Simulation summary

Formula	Case	Theory	Remark	n-type Schottky barrier with polarisation pointing away from the interface [eV]	Electron SBH at the interface on the head side of the polarization vector [eV]	Hole Schottky barrier height with polarization pointing away from the interface [eV]	Hole Schottky barrier height with polarization pointing toward the interface [eV]
ferroelectric Pca2_1 Hf₀.₅Zr₀.₅O₂(111) film sandwiched between Ru(0001) electrodes under short-circuit conditions	6 cation planes thick, ordered alloy, hcp Ru strained to fit the film, abrupt single-domain model, polarization counted from cubic fluorite, with Y in place of all the outermost cations and 1/2 O removed for each outermost cation at its top interface, polarized toward the top interface	r2SCAN+rVV10	the same calculation in HSE06 missed its lab check	1.77	2.05	2.76	2.47